Computed values

A Zn atom (bonded to 4 O at 1.90 to 2.06 Å) in amorphous In-Zn mixed oxide with a molar In-to-Zn ratio of 1:1 (defect-free, melt-quenched sample 5) was studied in HSE06 on r2SCAN geometries (remark: such values missed their lab check; a learned potential made the glass), where its ⁶⁷Zn quadrupole coupling constant (C_Q) equals -24.7 MHz.
Within HSE06 on r2SCAN geometries, a Zn atom (bonded to 3 O and 1 H; to 3 O without the defect; 1.72 Å from the defect) at two interstitial H from a split H2 (charge 0; as one H on metal and a hydroxyl; the metals nearest to either H are Zn at 1.7 Å, Zn at 1.7 Å, Zn at 2.3 Å, Zn at 2.4 Å and Zn at 2.6 Å) in amorphous In-Zn oxide (In:Zn = 1:5) (remark: such values missed their lab check; a learned potential made the glass) is found to have a ⁶⁷Zn quadrupole coupling constant (C_Q) of 21.3 MHz.
Within r²SCAN, a Zn atom (bonded to 4 O at 1.95 to 2.03 Å) in amorphous Ga-Zn mixed oxide with a molar Ga-to-Zn ratio of 1:1 (defect-free, melt-quenched sample 7) (remark: such values missed their lab check; a learned potential made the glass) is found to have a ⁶⁷Zn quadrupole coupling constant (C_Q) of 9.7 MHz and a η (EFG) of 0.60.
A Zn atom (bonded to 4 O at 1.89 to 2.17 Å) in amorphous In-Zn mixed oxide with a molar In-to-Zn ratio of 2:1 (defect-free, melt-quenched sample 7) was studied in HSE06 on r2SCAN geometries (remark: such values missed their lab check; a learned potential made the glass; the sign means little, as η is near 1), where its ⁶⁷Zn quadrupole coupling constant (C_Q) equals 28.3 MHz.
Within LAK on r2SCAN geometries, a Zn atom (bonded to 4 O; 3.10 Å from the defect) at interstitial H (charge -1; as H on metal; nearest metals Zn at 1.5 Å, Zn at 1.8 Å, Zn at 2.1 Å, Zn at 2.7 Å and Zn at 3.1 Å) in amorphous In-Zn oxide (In:Zn = 1:3) (remark: such values missed their lab check; a learned potential made the glass; usually not the lowest form at this charge) is found to have a ⁶⁷Zn quadrupole coupling constant (C_Q) of 14.4 MHz.
Within HSE06 on r2SCAN geometries, a Zn atom (neighbours O at 1.96, 2.12 and 2.15 Å; H at 1.78 Å; nearest metal Zn at 2.51 Å; 1.56 Å from the defect) at an O vacancy holding one H (charge -1; as H on metal; the missing O was bonded to 1 Ga and 3 Zn; nearest metals Zn at 1.6 Å, Zn at 1.8 Å, Ga at 1.9 Å, Zn at 2.0 Å and In at 3.4 Å) in amorphous-phase InGaZnO4 (remark: such values missed their lab check; a learned potential made the glass; metals trap two of the electrons, and in HSE06 such forms are almost never as stable as charge +1) is found to have a ⁶⁷Zn quadrupole coupling constant (C_Q) of 7.9 MHz and a η (EFG) of 0.62.
Within HSE06 on r2SCAN geometries, a Zn atom (bonded to 4 O at 1.87 to 2.17 Å) in amorphous Ga-Zn mixed oxide with a molar Ga-to-Zn ratio of 1:5 (defect-free, melt-quenched sample 6) (remark: such values missed their lab check; a learned potential made the glass) is found to have a ⁶⁷Zn quadrupole coupling constant (C_Q) of 36.0 MHz.
A Zn atom (bonded to 4 O at 1.92 to 2.04 Å) in amorphous oxide with a metal composition of In:Ga:Zn = 1:3:6 (defect-free, melt-quenched sample 5) was studied in HSE06 on r2SCAN geometries (remark: such values missed their lab check; a learned potential made the glass), where its ⁶⁷Zn quadrupole coupling constant (C_Q) equals 21.9 MHz.
A Zn atom (bonded to 3 O; 3.44 Å from the defect) at an O vacancy holding two H (charge 0; as two H on metals; the missing O was bonded to 3 Ga; nearest metals Ga at 1.7 Å, Ga at 1.9 Å, Ga at 2.3 Å, Ga at 3.3 Å and Ga at 3.4 Å) in amorphous Ga-Zn mixed oxide with a molar Ga-to-Zn ratio of 5:1 was studied in r²SCAN (remark: such values missed their lab check; a learned potential made the glass), where its ⁶⁷Zn quadrupole coupling constant (C_Q) equals 42.6 MHz and its η (EFG) equals 0.53.
Within r²SCAN, a Zn atom (neighbours O at 1.89, 1.95 and 1.95 Å; H at 1.61 Å; nearest metal In at 2.88 Å; 1.61 Å from the defect) at an O vacancy holding one H (charge -1; as H on metal; the missing O was bonded to 1 In, 1 Ga and 2 Zn; nearest metals In at 1.6 Å, Ga at 1.6 Å, Zn at 2.5 Å, Ga at 2.9 Å and Zn at 2.9 Å) in amorphous oxide with a metal composition of In:Ga:Zn = 1:1:2 (remark: such values missed their lab check; a learned potential made the glass; metals trap two of the electrons, and in HSE06 such forms are almost never as stable as charge +1) is found to have a ⁶⁷Zn quadrupole coupling constant (C_Q) of 15.7 MHz and a η (EFG) of 0.60.
Within r²SCAN, a Zn atom (bonded to 4 O at 1.91 to 2.04 Å) in amorphous Ga-Zn mixed oxide with a molar Ga-to-Zn ratio of 1:2 (defect-free, melt-quenched sample 3) (remark: such values missed their lab check; a learned potential made the glass) is found to have a ⁶⁷Zn quadrupole coupling constant (C_Q) of 15.9 MHz and a η (EFG) of 0.50.
A Zn atom (bonded to 4 O at 1.96 to 2.03 Å) in amorphous oxide with a metal composition of In:Ga:Zn = 2:3:1 (defect-free, melt-quenched sample 3) was studied in r²SCAN (remark: such values missed their lab check; a learned potential made the glass; the sign means little, as η is near 1), where its ⁶⁷Zn quadrupole coupling constant (C_Q) equals -11.9 MHz and its η (EFG) equals 0.93.
A Zn atom (neighbours O at 1.94, 2.01 and 2.10 Å; H at 1.58 Å; nearest metal Zn at 2.73 Å; 1.58 Å from the defect) at interstitial H (charge -1; as H on metal; nearest metals Zn at 1.6 Å, In at 2.6 Å, Zn at 2.7 Å, Ga at 3.1 Å and Zn at 3.1 Å) in amorphous In-Ga-Zn oxide (In:Ga:Zn = 5:1:6) was studied in LAK on r2SCAN geometries (remark: such values missed their lab check; a learned potential made the glass; usually not the lowest form at this charge; includes a lasting rearrangement of the glass), where its ⁶⁷Zn quadrupole coupling constant (C_Q) equals -23.9 MHz and its η (EFG) equals 0.80.
Within HSE06 on r2SCAN geometries, a Zn atom (bonded to 4 O; to 5 O without the defect; 2.49 Å from the defect) at interstitial H (charge +1; as a hydroxyl; nearest metals Zn at 2.3 Å, Zn at 2.5 Å, Zn at 2.5 Å, In at 2.6 Å and Zn at 2.7 Å) in amorphous In-Zn mixed oxide with a molar In-to-Zn ratio of 1:2 (remark: such values missed their lab check; a learned potential made the glass) is found to have a ⁶⁷Zn quadrupole coupling constant (C_Q) of 22.9 MHz.
A Zn atom (bonded to 4 O; 2.91 Å from the defect) at interstitial H (charge -1; as a hydroxyl; nearest metals Zn at 2.6 Å, In at 2.8 Å, Ga at 2.8 Å, In at 2.8 Å and Zn at 2.9 Å) in amorphous In-Ga-Zn oxide (In:Ga:Zn = 3:1:2) was studied in r²SCAN (remark: such values missed their lab check; a learned potential made the glass; it may ionize in a larger cell; metals trap two of the electrons, and in HSE06 such forms are almost never as stable as charge +1), where its ⁶⁷Zn quadrupole coupling constant (C_Q) equals -15.0 MHz and its η (EFG) equals 0.56.
A Zn atom (bonded to 3 O at 1.86 to 2.01 Å) in amorphous oxide with a metal composition of In:Ga:Zn = 2:1:3 (defect-free, melt-quenched sample 3) was studied in HSE06 on r2SCAN geometries (remark: such values missed their lab check; a learned potential made the glass), where its ⁶⁷Zn quadrupole coupling constant (C_Q) equals 47.0 MHz.